Calculated properties

crystal	space group	observed	functional	result
Cu2HgGeTe3S	Cm	-	HSE06	theoretical smallest direct gap 0.49 eV; theoretical E_g^SOC 0.25 eV; theoretical E_g^dir (with SOC) 0.37 eV
K3La(AsO4)2	P21	-	HSE06	theoretical smallest direct gap 6.01 eV; theoretical E_g^SOC 6.01 eV
MgGa2O4	Cm	-	HSE06	theoretical smallest direct gap 4.55 eV; theoretical E_g^SOC 4.55 eV
Sr2CeNpP4	P2/m	-	HSE06	theoretical smallest direct gap 0.93 eV
Ga4AsP3	P-43m	GaP0.75As0.25 (alloy, F-43m): band gap 2.12 eV (300 K, indirect, single-crystal epitaxial film, optical measurement)	HSE06	theoretical smallest direct gap 1.94 eV; theoretical E_g^SOC 1.89 eV
Cs2RbMn2Cl7	I4/mmm	-	HSE06	theoretical smallest direct gap 5.59 eV
CuGa2Cl8	P21/c	-	r²SCAN+rVV10	theoretical smallest direct gap 1.22 eV
HgCdSe2	Cm	-	r²SCAN+rVV10	theoretical smallest direct gap 0.17 eV; theoretical E_g^SOC 0.08 eV